First-principles data

[r2SCAN ΔSCF on r2SCAN+rVV10 geometries] clean (101̄0) surface of wurtzite ZnO, F atom (in F5Mo; bonded to Mo, and to Zn of the surface; F-Mo 2.01 Å, F-surface Zn 1.94 Å) of reacted MoF6 (split into F5MoO (with O from the slab, on Zn) and F (on Zn)), coverage 0.75 per nm² (remark: not checked against measurements; other products may be lower): F 1s XPS chemical shift referenced to the F atom bonded to Mo in the free MoF₆ molecule = -2.28 eV, initial-state term of ΔEB(F 1s) relative to F attached to Mo in MoF₆ gas = -1.48 eV, final-state component ΔE_final of the F 1s shift from F bonded to Mo in MoF₆ gas = -0.80 eV
[HSE06 ΔSCF on r2SCAN+rVV10 geometries] fluorinated m-HfO₂(001) with 7.6 bridging F/nm², F atom (in F3Si; bonded to Si, and to Hf of the surface) of reacted SiF4 (split into F3Si (on Hf and O) and F (on Hf)), coverage 0.95 per nm² (remark: not checked against measurements; one of several forms of this termination; the surface is metastable, as it has a lower form; other products may be lower): F 1s XPS chemical shift referenced to the F atom bonded to Si in the free SiF₄ molecule = -0.81 eV